| Formula | Case | Method | Remark | Result |
|---|---|---|---|---|
| amorphous Al2O3 with 7.2×10¹⁴ OH/cm² | reaction O-H* + Ru(tmm)(CO)3 → O-Ru(CO)3(tmm·H)* (Ru(tmm)(CO)3 = tricarbonyl(trimethylenemethane)ruthenium) at a full inhibitor layer of acetylacetone (enol) (bound by Hacac + OH* → C5H7O2* + H2O; 3.6 per nm²), less one molecule per cell,, 1.11 nm² periodic slab model | ωB97M-V//r2SCAN+rVV10 | not checked against measurements; an unconfirmed saddle; one patch of a glass that a learned potential made; the slab has a lower form | ETS relative to the separated reactants 1.45 eV; reaction barrier from the adsorbed state 1.98 eV; inhibitor-induced shift in transition-state energy (inhibited minus uninhibited surface, each at its best site) 0.81 eV |
| clean TiN(100) surface | reaction Mo(PhEt)2 → Mo(PhEt)* + PhEt* (Mo(PhEt)2 = bis(ethylbenzene)molybdenum), 1.16 nm² periodic slab model | r2SCAN+rVV10 | this method missed its lab check on barriers; a structure isn't fully relaxed; from a constrained structure, not a true saddle | ETS relative to the separated reactants -0.02 eV |